Calculated properties

Calculations on the reaction triazole → C2H2N3* + H* (by N-H scission; triazole = 1,2,4-triazole) on amorphous HfO2 with 6.7 OH/nm² (1.19 nm² cell) with r²SCAN+rVV10 (remark: this method missed its lab check on barriers; one patch of a glass that a learned potential made) yield a surface reaction barrier starting from the adsorbed state of 0.42 eV and an energy of the transition state with respect to the separated reactants of -1.09 eV.
Calculations on the reaction CH3CH2CH3* → CH3CH2CH2* + H* on Si-terminated tetragonal MoSi2(112) with RPBE//rev-vdW-DF2 (remark: not checked against measurements) yield a reaction energy at infinite separation of the adsorbed species of -0.58 eV.
Calculations on benzenethiol adsorbed on amorphous Si3N4 surface with 4.3 NH2 nm⁻² and 4.3 NH nm⁻² (1.16 nm² cell) with transition-state theory on rev-vdW-DF2//r²SCAN+rVV10 (remark: not checked against measurements; one patch of a glass that a learned potential made; the slab has a lower form) yield an Ea(molecular desorption, 250 °C) in the Arrhenius rate law of 0.65 eV, a log10 of the first-order rate constant for molecular desorption in s⁻¹ at 150 °C of 9.5, a log10 of the first-order rate constant for molecular desorption in s⁻¹ at 250 °C of 11.0, a log10 of the first-order rate constant for molecular desorption in s⁻¹ at 350 °C of 12.0 and a log10 of the first-order rate constant for molecular desorption in s⁻¹ at 450 °C of 12.7.
Calculations on an ordered monolayer of the silanetriol C8H20O3Si (O-H* + R-Si(OH)3 → O-Si(OH)2R* + H2O, R = octyl) on 4H-SiC(0001), with one OH on each top Si atom (4.88 molecules per nm², 2 per cell) with rev-vdW-DF2 (remark: this kind of calculation missed its lab check; on the hexagonally stacked one of this polytype's two terraces; the silanes aren't cross-linked) yield a ML thickness (top atom of uncoated substrate to top atom of film, leaving out H) of 11.0 Å.
Calculations on the band of the antisymmetric C-H stretch of CH3 bonded to Si (4 modes per cell) at the reacting site after the step O-H* + SiMe2(NMe2)2 → O-SiMe2(NMe2)* + HNMe2 on α-cristobalite SiO2(101) with a single-silanol density of 4.9 nm⁻² (1.6 nm² cell) with rev-vdW-DF2 (remark: not checked against measurements; the product may have lower forms) yield an out-of-plane IR intensity per cell of 8.4 km/mol.
With HSE06 ΔSCF on r²SCAN geometries, we obtain for an O atom (neighbours Ga at 1.82 Å (which has 4 O), In at 2.11 Å (6 O), In at 2.14 Å (5 O); 3.94 Å from the defect) at interstitial H (charge -1; as H on metal; nearest metals In at 1.8 Å, Ga at 2.3 Å, Ga at 2.9 Å, In at 3.0 Å and Ga at 3.2 Å) in non-crystalline In-Ga oxide of metal composition In:Ga = 1:1 (remark: not checked against measurements; a learned potential made the glass; usually not the lowest form at this charge; without the cell's charged background, about 0.2 eV higher per unit of positive charge) an O 1s core-level shift (CLS) from the mean O binding energy in the pristine film of -0.29 eV.
Calculations on the reaction Ru(PhEt)* + O* → Ru* + cyclo[C(CH2CH3)(O)CHCHCHCHCH]* on Ru(0001) (PhEt: ethylbenzene) with optB88-vdW//rev-vdW-DF2 (remark: the same calculation in rev-vdW-DF2 missed its lab check; only an estimate, as no saddle converged) yield an E_act vs. separately adsorbed reactants of 2.17 eV.
With RPBE on r²SCAN+rVV10 geometries, we obtain for one Li atom on free-standing pristine graphene, at 4% biaxial tension (remark: the same calculation in r2SCAN+rVV10 missed its lab check) an E_ads at the most favorable site, referenced to the isolated atom, positive for binding of 1.40 eV and an energy at the penetration transition state, referenced to the free atom of 4.53 eV.
With r2SCAN, we obtain for Al at the Σ9 (114)[1-10] symmetric tilt grain boundary in fcc Cu (substituting for Cu, 0.92 solute atoms per nm²) (remark: a lower structure may exist) a nearest-neighbour Al–Cu spacing (minimum) of 2.55 Å, a QTAIM (Bader) atomic charge of the Al solute of 1.46 e and an increase in normal expansion over the pure, solute-free grain boundary of 0.02 Å.
Calculations on the product complex of the gas-phase abstraction Ni(dmap)2 + OH → Ni(CH3N(CH3)CH2C(CH3)O)(dmap) + H2O (doublet; dmap: 1-dimethylamino-2-propoxide) with PBE0-D3(BJ)//ωB97X-D3(BJ) (remark: not checked against measurements) yield a ΔH_298 with respect to the isolated reactants of -202.9 kJ mol⁻¹.
Calculations on Si-Si oxidation in Si(OH)3-SiH3 (Si cluster model) by aqueous H2O2 + NH3 (3 further explicit waters, etchant at 1 mol/L, its parts already together, multistep oxidation) with r²SCAN-D4/SMD//B3LYP-D4 (remark: this method missed its lab check; the change with temperature is unreliable) yield a base-10 logarithm of the per-bond Eyring rate in s⁻¹ at 80 °C and a pre-associated etchant concentration of 1 mol L⁻¹ of 5.1.
Calculations on an I atom (bonded to Si, and to In of the surface) of intact adsorbed SiH2I2 on bare amorphous InGaZnO4 substrate (coverage 0.86 per nm²) with HSE06 ΔSCF on r²SCAN+rVV10 geometries (remark: not checked against measurements; one small patch, and a learned potential made the glass; at best metastable, as a reacted form is lower) yield an I 3d5/2 core-level shift with respect to Si-bound I in gaseous SiH2I2 of -0.30 eV.
Calculations on cyclo[C(CHC)CHCHCHCH]* → CHCHCHCHCCHC* on Ir(111) with rev-vdW-DF2 yield a carbon–carbon distance in the transition structure (bond being broken) of 1.96 Å, a ν‡ (magnitude of the imaginary frequency, fixed slab) of 610 cm-1, a net Bader charge of the adsorbate at the transition state of -0.61 e and a ΔZPE‡ (forward) of -0.08 eV.
With PBEsol on HSE06 geometries, we obtain for the zinc–vacancy complex (Zn_Si–V_Si) in diamond cubic silicon in Fd-3m (charge -2, spin 1, about C3v symmetry, nucleus: Si with 3 Si at 2.37 Å, with the most spin, mean of 3 alike) (remark: the isotropic part lacks core polarization) an isotropic ²⁹Si hyperfine parameter A_iso of -187 MHz and a b(²⁹Si) (A∥ = a + 2b) of -11.7 MHz.
Calculations on an adatom of Sn on free-standing monolayer 2H-MoSe2 with r²SCAN+rVV10 (remark: such values missed their lab check) yield a (2+/+) thermodynamic transition level above the valence band edge of -0.16 eV, a (2+/+) thermodynamic transition level below the conduction band edge of 1.73 eV, an absolute (+2/+1) transition level (vacuum level = 0) of -5.74 eV, a (+/0) thermodynamic transition level above the valence band edge of 0.71 eV, a donor ionization energy (+/0) of 0.86 eV and an absolute (+1/0) transition level (vacuum level = 0) of -4.87 eV.
Calculations on an undercoordinated Si atom with three Si neighbours near the interface of a HfO2/SiO2 stack on Si(001) (0.6 Å into the Si from interface 4, the lower (001) face of Si against SiO2, total charge 0, reaction: Si• + H2O → Si-OH + H) with HSE06 (remark: one path at one site in one model; the released atom ends up bonded, not free; not checked against measurements) yield a relative energy of the initial state (zero: separated neutral dangling bond and H2O gas molecule) of 0.14 eV, a saddle-point energy relative to the neutral dangling bond and H2O at infinite separation of 1.35 eV and a formation energy of the final state from the neutral dangling bond and gas-phase H2O of 0.47 eV.
With HSE06+rVV10 on r²SCAN+rVV10 geometries, we obtain for one Cs atom on free-standing monolayer 1T-PtS2 with one S vacancy in the upper face (remark: the same calculation in r2SCAN+rVV10 missed its lab check) an E_ads at the most favorable site, referenced to the isolated atom, positive for binding of 3.49 eV and an energy at the penetration transition state, referenced to the free atom of 3.20 eV.
Calculations on one triplet O2 molecule in organosilicate glass (SiCOH) with two methyl groups to three Si (modelled as Si27C18O45H54) (at one cell's bottleneck, centred 1.81 Å from the nearest atom of the undisturbed glass, closest contact O to H 2.43 Å) with PBE0-D3(BJ) on r²SCAN+rVV10 geometries (remark: not checked against measurements; the glass is a bond-switching model; the search can miss sites where the gas takes an electron or reacts; what the saddle joins is unconfirmed; the top is approximate, as no saddle converged) yield an energy barrier for permeation from the gas phase to the highest saddle point on the most favourable path through the glass of 0.24 eV and an overall diffusion barrier along the optimal minimum-energy path (MEP) through the glass, referenced to the lowest-energy site of 0.44 eV.
Calculations on H2S adsorbed on AlN(10-10) with one NH2 on each top Al and one H on each top N (coverage 1.08 per nm², intact) with r²SCAN+rVV10 (remark: at best metastable, as a reacted form is lower in r2SCAN+rVV10) yield a net atoms-in-molecules (Bader) charge on the adsorbate of -0.04 e and a change in vacuum level on adsorption of 0.50 eV.
Calculations on randomly placed interstitial O atoms in CuAl2 in I4/mcm (2.9 per 100 lattice sites) with PBEsol yield a ρ of 4.50 g/cm³ and a (V − V_perfect)/V_perfect at equal number of lattice sites (uncertainty ≥ 0.5 pp) of 1.2 %.
With HSE06-D3(BJ)//r²SCAN+rVV10, we obtain for the reaction O-[C3H7Cl2Si]* + MoO2Cl2 → O-MoOCl2(O[C3H7Cl2Si])* at a full inhibitor layer of trichloro(propyl)silane (bound by Si(nPr)Cl3 + H* → SiC3H7Cl2* + HCl; 2.7 per nm²) on amorphous Al2O3 with 7.2 OH per nm² (1.11 nm² cell) (remark: not checked against measurements; one patch of a glass that a learned potential made; the slab has a lower form) an energy change of reaction from isolated reactants to adsorbed products of -1.17 eV.
With CCSD(T)//ωB97X-D3(BJ), we obtain for the gas-phase ion-pair formation e⁻ + Ge(O)Me → GeMe⁺ + O⁻ + e⁻ (remark: not checked against measurements) an Eth (thermochemical, 0 K) of 10.30 eV.
With r²SCAN+rVV10, we obtain for the reaction Cl* + SiH4 → H* + SiH3Cl on Si0.5Ge0.5(100)-(2×1) slab with one Cl adsorbed on each atom of the surface dimers (1.22 nm² cell) (remark: not checked against measurements; one random arrangement of the alloy) an energy change of reaction from isolated reactants to adsorbed products of -0.21 eV and a reaction energy between isolated reactants and isolated products of -0.24 eV.
Calculations on Sn substituting for As at the (111) coherent twin boundary in cubic BAs (boron arsenide) in F-43m (a rotation twin, charge -1) with r²SCAN (VASP) yield a Q_Bader(Sn), site nearest the fault plane of 0.7 e, a d_min(Sn–B) at the site closest to the fault plane of 2.208 Å, a distance of the Sn atom from its nominal position when occupying the site nearest the fault plane of 0.01 Å, a Bader charge of Sn far from the fault of 0.7 e, a shortest Sn–B bond length far from the fault of 2.204 Å and a Sn off-site displacement (far from the fault plane) of 0.00 Å.
Calculations on V_OH defect (one H inside an O vacancy) in a-In-Ga-Zn-O with In:Ga:Zn = 1:3:6 (charge -1, with H bonded to Zn at 1.62 Å, Zn at 1.86 Å, and 2.32 Å from the nearest O) with r2SCAN (remark: a learned potential made the glass; this method's wavenumbers just missed their lab check) yield a harmonic ν_max of H of 1664 cm-1 and a QTAIM charge of H of -0.45 e.
With transition-state theory on optB88-vdW//r²SCAN+rVV10, we obtain for the reaction [O]* + MoO2Cl2 → Cl* + [O]MoO2Cl* at a full inhibitor layer of butanoic acid (bound by nPrCOOH → C4H7O* + O* + ½ H2; 3.9 per nm²) on clean (110) facet of Mo (1.54 nm² cell, gas at 10 Pa) (remark: not checked against measurements; the product can fall back, so it assumes a further step that takes 1 s; with estimated vibrations) a log10 of the net turnover frequency in s⁻¹ at 250 °C, neglecting competing reactions of -0.3, a log10 of the net turnover frequency in s⁻¹ at 400 °C, neglecting competing reactions of -3.4 and a log10 of the net turnover frequency in s⁻¹ at 550 °C, neglecting competing reactions of -5.4.
With r²SCAN+rVV10, we obtain for the reaction Si-O + H2O → Si-OH + H-O of one molecule with one Si-O bond in ZrSiO4 glass (at one 1.64 Å bond picked for a low transition state, with the attacked Si bonded to 4 O, and the leaving O to 1 Si and 2 Zr at angles of 100° and 137° to the bond, with the molecule beside it, before it reacts) (remark: a learned potential made the glass; other bonds change too) a Bader charge on the attacked Si atom of 3.21 e, a Bader charge on the leaving O atom of -1.50 e, a Bader charge q of the O from the incoming molecule of -1.34 e and a partial charge (Bader) on the transferred H of 0.67 e.
Calculations on germanium diffusion by exchange with a vacancy in tetragonal TiAl3 (titanium trialuminide) in I4/mmm (on Al's site, paired with a vacancy of Al) with r2SCAN (remark: this method missed its lab check; an upper bound) yield a diffusion activation energy at constant vacancy concentration of 0.96 eV.
With ωB97M-V//ωB97X-D3(BJ), we obtain for the gas-phase dissociation MoCpBr → MoBr + Cp (remark: not checked against measurements) a ΔE_diss(0 K) of 3.78 eV.
Calculations on Si3H8(ads) → SiH3SiH2(ads) + SiH3(ads) on NiSi2(111) with Si termination with RPBE//rev-vdW-DF2 yield a TS energy vs. gas-phase reactant of 1.35 eV.
Calculations on interstitial Al in Al3Ta in I4/mmm (D022 structure) with r²SCAN + transition-state theory with r²SCAN vibrations (remark: this method missed its lab check on diffusion in compounds) yield a log₁₀ of the defect's own diffusivity parallel to c (cm²/s, not multiplied by defect concentration) at 300 °C of -16.6.
Calculations on crystalline InAs (F-43m) containing 6.25 B_In impurities per hundred In sites (1.1×10²¹ cm⁻³) (periodic array of neutral dopants, at the undoped r2SCAN+rVV10 lattice, site symmetry -43m) with r2SCAN (remark: not checked against measurements) yield an average distance from B to its nearest neighbors of 2.192 Å, a distance of B from the ideal lattice position of 0.00 Å and an average distance from the original host atom to its nearest neighbors before substitution of 2.634 Å.